Simulation summary

Within r2SCAN, the 14 O atoms (those within 4 Å of the defect) at an O vacancy holding one H (charge +1; as H on metal; the missing O was bonded to 2 Ga and 1 Zn; nearest metals Ga at 1.6 Å, Ga at 2.0 Å, Zn at 2.5 Å, Zn at 3.1 Å and Zn at 3.3 Å) in amorphous Ga-Zn oxide (Ga:Zn = 1:1) (remark: not checked against measurements; a learned potential made the glass; without the cell's charged background, about 0.2 eV higher per unit of positive charge) is found to have a mean initial-state O 1s binding-energy shift (relative to the same atoms without the defect) of 0.28 eV.

Within RPBE, diffusion of the Sc vacancy along the coincidence interface of Al3Sc(111) with N-terminated wurtzite AlN(000-1) (matched at 4:13 surface cells, rotated by 13.9°, AlN strained by 3.2% and 3.2%) (remark: the same calculation in r2SCAN missed its lab check; an idealized interface) is found to have a segregation energy from the same defect in bulk Al3Sc (negative if bound) of -0.69 eV.

interstitial O near the interface of amorphous HfO2 on amorphous In3GaZn2O8 (4.3 Å into the amorphous In3GaZn2O8 from interface 2, bonded to 1 In + 2 O at charge +2, bonded to 3 In + 1 Zn at charge -2) was studied in TASK (remark: one site in one model; includes a wider rearrangement of the stack; not converged with the cell's size; the same calculation in HSE06 missed its lab check), where its effective correlation energy U (charge -1) equals -0.53 eV.

Within LDA, tetragonal (P42/nmc) ZrO2 with Ce on 12.5% of the cation sites (clamped to the polar phase's (111) plane at 0% biaxial strain, in its own lowest orientation, one quasi-random Zr28Ce4O64 cell) (remark: the same calculation in r2SCAN+rVV10 missed its lab check) is found to have an energy relative to the polar Pca21 film of -11.8 meV per formula unit.

Within r2SCAN+rVV10, the band of the rock of CH3 bonded to Si (the higher in wavenumber of 2 such; 3 modes per cell) at the reacting site after the step O-H* + SiMe3(NMe2) → O-SiMe3* + HNMe2 on hydroxylated hexagonal La2O3(0001), with 10.0 OH per nm² (1.2 nm² cell) (remark: not checked against measurements; one of several forms of this termination; the product may have lower forms) is found to have an infrared intensity (per cell, field normal to the surface) of 2.6 km/mol.

Within HSE06, scandium on the aluminum site next to hydrogen at an interstitial site (Sc_Al–H_i) in aluminium nitride (in its lowest form at each charge) (remark: not checked against measurements) is found to have a relaxation volume (charge +1, Fermi level at the valence band top) of 8.8 Å³, a relaxation volume (charge +1, Fermi level at the conduction band bottom) of 15.8 Å³, a slope of the formation energy with tensile biaxial strain in the (001) plane (charge +1, Fermi level at the valence band top) of -108 meV/%, a slope of the formation energy with tensile strain under uniaxial stress along [100] (charge +1, Fermi level at the valence band top, minimum over orientations) of -47 meV/% and a slope of the formation energy with tensile strain under uniaxial stress along [100] (charge +1, Fermi level at the valence band top, maximum over orientations) of -34 meV/%.

Within r2SCAN+rVV10, (0001)-oriented wurtzite Al0.67Sc0.33N between shorted (111)-oriented platinum electrodes (8 cation planes thick, ordered alloy with zigzag chains of the rarer cation, fcc Pt strained to fit the film, abrupt single-domain model, with Ta in place of the metal of the electrode's first plane at its top interface, polarized away from the top interface) (remark: not checked against measurements; an electrode reconstructed) is found to have an out-of-plane electric field in the film (negative if it opposes the polarization) of 8.4 MV/cm.

the gas-phase insertion MoBr4 + SiH2 → Mo(SiH2Br)Br3 was studied in collision theory for hard spheres 5 Å across (remark: not checked against measurements; no saddle was found, and the real rate may be far lower; one step's saddle wasn't found in DFT; may be far slower at low pressure), where its log10 of an upper bound on the rate constant in cm³ molecule⁻¹ s⁻¹ (100 °C, high-pressure limit) equals -9.4, its log10 of an upper bound on the rate constant in cm³ molecule⁻¹ s⁻¹ (200 °C, high-pressure limit) equals -9.3, its log10 of an upper bound on the rate constant in cm³ molecule⁻¹ s⁻¹ (300 °C, high-pressure limit) equals -9.3 and its log10 of an upper bound on the rate constant in cm³ molecule⁻¹ s⁻¹ (400 °C, high-pressure limit) equals -9.3.

Hf0.5Zr0.5O2 + 6.25 at.% Y + 6.25 at.% Ta (cation basis), orthorhombic Pbca, antipolar (clamped to the polar phase's (001) plane at +2% biaxial strain, in its own lowest orientation, one quasi-random Hf14Zr14Y2Ta2O64 cell) was studied in r2SCAN (remark: not checked against measurements), where its energy relative to the polar Pca21 film equals -13.5 meV per formula unit.

Si–N bond cleavage by aqueous H2F3⁻ in the silicon nitride cluster model Si(NH2)2(OH)-N(SiH3)2 (3 further explicit waters, etchant at 1 mol/L, associative path) was studied in PBE0-D3(BJ)/SMD//B3LYP-D4 (remark: this method missed its lab check), where its Gibbs energy of the reactant complex relative to the separated reactants (25 °C) equals -4.6 kJ/mol, its Gibbs energy of the first transition state relative to the separated reactants (Si-F forms and H transfer, 25 °C) equals 35.0 kJ/mol, its Gibbs energy of the first intermediate relative to the separated reactants (adduct, 25 °C) equals -24.9 kJ/mol, its Gibbs energy of the second transition state relative to the separated reactants (2 H transfers, 25 °C) equals -6.3 kJ/mol, its Gibbs energy of the second intermediate relative to the separated reactants (adduct, 25 °C) equals -32.9 kJ/mol and its Gibbs energy of the third intermediate relative to the separated reactants (adduct, 25 °C) equals -73.9 kJ/mol.

Within HSE06, fluorine on the tellurium site next to a cadmium monovacancy (F_Te–V_Cd) in cadmium(II) telluride (in its lowest form at each charge) (remark: not checked against measurements) is found to have a lowest principal value of the elastic dipole (positive if it expands the crystal) (charge -1, Fermi level at the valence band top) of -9.6 eV, a middle principal value of the elastic dipole (positive if it expands the crystal) (charge -1, Fermi level at the valence band top) of -5.4 eV and a highest principal value of the elastic dipole (positive if it expands the crystal) (charge -1, Fermi level at the valence band top) of -5.0 eV.

Within DD-PBE0, H_i defect in amorphous In-Ga-Sn oxide, cation ratio In:Ga:Sn = 4:1:1 (remark: a learned potential made the glass; the activation energy is too high, to judge by measurements on In-Ga-Zn oxides) is found to have a standard deviation over samples of the long-range migration barrier from the deepest site (charge +1) of 0.13 eV.

a 6-atom zinc cluster supported on bare β-Si3N4(0001) (lowest form found, unreacted with the surface) was studied in rev-vdW-DF2 (remark: the same calculation in r2SCAN+rVV10 missed its lab check; the intact adatom is only metastable; the surface is metastable, as it has a lower form; the flat form isn't level), where its binding energy per atom against isolated adatoms (positive if bound) equals 0.11 eV and its energy to detach one atom as an isolated adatom equals -0.07 eV.

An ordered monolayer of the thiol C8H18S (R-SH → RS* + ½ H2, R = octyl) on bare tetragonal W2N(001), of the β-Mo2N type was studied in optB88-vdW on rev-vdW-DF2 geometries (remark: this kind of calculation missed its lab check), where its packing density with the lowest energy per molecule (out of 3.64 and 5.46) equals 5.46 molecules/nm².

The recoil ejection of Hf from the surface of initially bare amorphous HfO2, then modified (added HCl: 2.5 per nm²) (kick along the outward normal to the Hf atom, which has 5 Hf-O and 2 Hf-Cl bonds to the surface and lies 1.56 Å below the highest atom, 1.19 nm² cell at 0 K) was studied in r2SCAN molecular dynamics (remark: not checked against measurements; may be off, as the trajectory didn't conserve energy well; a learned potential made the glass), where its outward kinetic energy left to the HfClO(OH) once it has escaped (estimated after a recoil of 19.06 eV) equals 0.91 eV.

the reaction H2O* + F* → HF* + OH* on Ir(211) precovered with 12.8 F per nm² (1.09 nm² cell) was studied in optB88-vdW//rev-vdW-DF2 (remark: the same calculation in rev-vdW-DF2 missed its lab check on clean surfaces' barriers; the layer rearranges into a higher form than its reference, and a lower one may exist), where its activation barrier from the separately adsorbed reactants equals 0.63 eV.

Within RPBE, a 6-atom Mn cluster on TiN(111), with a full layer of F in the places of the next N (lowest form found, unreacted with the surface) (remark: the same calculation in r2SCAN+rVV10 missed its lab check; a larger cell may hold a lower, longer shape; rests on an intact structure that is metastable against reacting with the surface; a cluster changed between flat and heaped in this method; an idealized termination) is found to have a binding energy per atom against free atoms (positive if bound) of 1.34 eV, an energy to split into adsorbed clusters of 4 and 2 atoms of 2.82 eV and an energy to split into adsorbed clusters of 3 and 3 atoms of 3.29 eV.

Within LC-ωPBE-D3(BJ)/SMD//B3LYP-D4, the aqueous cleavage of the Si-N bond of Si(NH2)2(OH)-N(SiH3)2 (a cluster model of silicon nitride) by H3PO4 with H3O⁺ (3 further explicit waters, etchant at 1 mol/L, its parts already together, associative path) (remark: this method missed its lab check; the change with temperature is unreliable; probably overstates the barrier, as another protonated group would leave first; ωB97M-V's Si-N barriers are far below those from measured etch rates) is found to have a log10 of the Eyring rate per bond in s⁻¹ (80 °C, 1 mol/L of preassociated etchant) of 8.2 and a log10 of the Eyring rate per bond in s⁻¹ (160 °C, 1 mol/L of preassociated etchant) of 9.0.

initially bare Rh(111), after adsorbing 1.3 N per nm² (0.75 nm² cell) was studied in r2SCAN+rVV10 (remark: its electronic state is in doubt; r2SCAN+rVV10's magnetism here may be an artefact), where its number of broken back bonds in the cell equals 0.

one Br atom on free-standing monolayer h-BN with a six-atom hole (one ring) was studied in r2SCAN+rVV10 (remark: r2SCAN+rVV10 missed the one such barrier measured; the atom falls into the opening, which then holds it; leaving the opening costs more), where its barrier to pass through the sheet from where it lands equals 0.00 eV.

Within PBEsol ΔSCF on HSE06 geometries, an O atom (bonded to 1 P at 1.69 Å, 1 Ge at 1.93 Å and 1 Hf at 2.30 Å; bonded to the added P; 0.1 Å into the amorphous HfO2 from the interface) at a Ge dangling bond (backed by two Ge and one O) with P in place of the Ge (charge 0; 0.3 Å into the Ge from the interface) in a stack of HfO2/Ge(001) stack (remark: atoms' shifts narrowly missed their lab check; one small model of the interface; includes a wider rearrangement of the stack) is found to have a core-level O 1s binding-energy shift (relative to the mean line inside the amorphous HfO2 without the defect) of 2.19 eV, an initial-state part of the O 1s shift (relative to the mean line inside the amorphous HfO2 without the defect) of 2.71 eV and a final-state (screening) part of the O 1s shift (relative to the mean line inside the amorphous HfO2 without the defect) of -0.52 eV.

Dissolved Rh in AuAl2 (Fm-3m) (rich limits set by the pure elements or spontaneous vacancies, ignoring other compounds) was studied in PBEsol on r2SCAN geometries (remark: the same calculation in r2SCAN missed its lab check), where its equilibrium activation energy of diffusion by Al vacancies, from its most stable site (Au-rich) equals 3.29 eV and its equilibrium activation energy of diffusion by Al vacancies, from its most stable site (Al-rich) equals 6.01 eV.

Within r2SCAN, an O atom (bonded to 2 Ga and 1 Zn; 3.07 Å from the defect) at interstitial H (charge -1; as H on metal; nearest metals Zn at 1.6 Å, Ga at 1.7 Å, Ga at 3.5 Å, In at 3.5 Å and In at 3.6 Å) in amorphous multicomponent oxide with In, Ga and Zn cations in a mole ratio of 1:1:2 (remark: such values missed their lab check; a learned potential made the glass; usually not the lowest form at this charge) is found to have a quadrupole coupling C_Q of ¹⁷O of 5.54 MHz and a field-gradient asymmetry η of 0.39.

germanium Ge-Ge bond oxidation (aqueous, oxidizer H2SO5, cluster model GeH(OH)2-GeH3) (3 further explicit waters, etchant at 1 mol/L, its parts already together, multistep oxidation) was studied in ωB97M-V/SMD//B3LYP-D4 (remark: this method missed its lab check; B3LYP-D4 and ωB97M-V disagree, so the saddle may be misplaced; probably too high, as this functional overestimates saddles with a long O-O bond; ωB97M-V's barriers for Ge and SiGe are far above those from measured etch rates), where its gas-phase electronic part of the Gibbs energy barrier at 25 °C equals 85.2 kJ/mol, its continuum solvation part of the Gibbs energy barrier at 25 °C equals -47.8 kJ/mol, its zero-point part of the Gibbs energy barrier at 25 °C equals 4.6 kJ/mol, its thermal enthalpy part of the Gibbs energy barrier at 25 °C equals -1.5 kJ/mol and its entropic (-TΔS) part of the Gibbs energy barrier at 25 °C equals 58.4 kJ/mol.

Within r2SCAN, Si substituting for Al at the Σ5 (310)[001] symmetric tilt grain boundary in θ-CuAl2 (1.1 solute atoms per nm²) (remark: may include another fault beside the boundary) is found to have a shortest Si-Cu distance of 2.45 Å, a shortest Si-Al distance of 2.54 Å, a Bader charge of the Si solute of -1.42 e and an expansion normal to the boundary, relative to the clean one of -0.02 Å.

Within optB88-vdW on rev-vdW-DF2 geometries, an ordered monolayer of the thiol C12H26S (R-SH → RS* + ½ H2, R = dodecyl) on bare Ru(10-10) (3.49 molecules per nm², 2 per cell) (remark: not checked against measurements) is found to have a reaction energy per molecule (from the uncoated surface and the gas, negative if favourable) of -3.60 eV.

The reaction Si-O + HBr → Si-Br + H-O of one molecule with one Si-O bond in amorphous silicon oxycarbide with 9% C and no H (modelled as Si42C10O64) (at one 1.63 Å bond picked as typical, with the attacked Si bonded to 4 O, and the leaving O to 2 Si at an angle of 134° to the bond, with the molecule beside it, before it reacts) was studied in r2SCAN+rVV10 (remark: the glass is a bond-switching model), where its distance from the attacked Si to the leaving O equals 1.63 Å, its distance from the attacked Si to the molecule's Br equals 5.59 Å, its distance from the molecule's Br to the transferred H equals 1.43 Å and its distance from the leaving O to the transferred H equals 6.56 Å.

A Ga atom (bonded to 4 O; 3.59 Å from the defect) at an O vacancy holding one H (charge +1; as H on metal; the missing O was bonded to 1 In, 1 Ga and 1 Zn; nearest metals Zn at 2.0 Å, Ga at 2.0 Å, In at 2.9 Å, Ga at 3.1 Å and Ga at 3.2 Å) in amorphous In-Ga-Zn oxide (In:Ga:Zn = 1:2:1) was studied in r2SCAN (remark: not checked against measurements; a learned potential made the glass; without the cell's charged background, about 0.2 eV higher per unit of positive charge; with the core hole its sign may differ), where its initial-state Ga 1s binding-energy shift (relative to its element's mean in the defect-free film) equals 0.02 eV and its initial-state Ga 1s binding-energy shift (relative to the same atom without the defect) equals 0.09 eV.

Within rev-vdW-DF2, the sublimation 1/2 Ti2(dmap)2(OiPr)6(s) → TiC14H33NO4(g) (molecular crystal, space group P-1, 2 formula units per primitive cell, hypothetical packing copied from the Zr analogue, an ordered model of a disordered crystal) (remark: this method missed its lab check on differences between like compounds; the molecule's bonding changes as it leaves the crystal; this functional's sublimation energies depend on the pseudopotentials) is found to have a static sublimation energy (no vibrations) of 94.5 kJ/mol and a sublimation enthalpy at 298 K (estimated as the static energy minus 2RT) of 89.5 kJ/mol.

Within HSE06, oxygen vacancy with incorporated fluorine near the interface between amorphous HfO2 and the amorphous InGa3Zn2O8 beneath it (0.7 Å into the amorphous InGa3Zn2O8 from interface 2) (remark: one site in one model; a lower structure may be missing; not checked against measurements) is found to have a binding energy (positive if bound) relative to interstitial F 5.4 Å into the amorphous InGa3Zn2O8 (Fermi level at the VBM of amorphous InGa3Zn2O8) of 1.76 eV and a binding energy (positive if bound) relative to interstitial F 5.4 Å into the amorphous InGa3Zn2O8 (Fermi level at mid-gap of amorphous InGa3Zn2O8) of 1.76 eV.

A C atom (in C4H13N2Si; bonded to 3 H and N; one of 4 alike) of the adsorbed product of the step O-H* + SiH(NMe2)3 → O-SiH(NMe2)2* + HNMe2 on Ge(100)(2×1) with 0.5 ML OH and 0.5 ML H paired on each dimer, with OH confined to one side of the row (coverage 0.78 per nm²) was studied in PBEsol ΔSCF on r2SCAN+rVV10 geometries (remark: not checked against measurements; the product may have lower forms), where its core-level C 1s binding-energy shift (relative to C bonded to 3 H and N in gaseous SiH(NMe2)3) equals -0.57 eV.

Within r2SCAN, a Ga atom (bonded to 5 O; 2.55 Å from the defect) at interstitial H (charge -1; as a hydroxyl; nearest metals Ga at 2.6 Å, Ga at 2.6 Å, Ga at 2.8 Å, Ga at 3.4 Å and Zn at 3.4 Å) in amorphous multicomponent oxide with In, Ga and Zn cations in a mole ratio of 2:3:1 (remark: such values missed their lab check; a learned potential made the glass; it may ionize in a larger cell; metals trap two of the electrons, and in HSE06 such forms are almost never as stable as charge +1) is found to have a quadrupole coupling C_Q of ⁷¹Ga of 8.0 MHz and a field-gradient asymmetry η of 0.88.